* HfTaSe3Te in Pm, neutral Se vacancy defect (v_Se) (site 5 of 6), calculated in a cell of 24 atoms: PBE+D3(BJ) density of states within about 0.4 eV of the Fermi level 0.449 states/eV per atom
* Nb2CN in R-3m, neutral N vacancy defect (v_N), calculated in a cell of 28 atoms: DFT-LDA density of states within about 0.4 eV of the Fermi level 0.341 states/eV per atom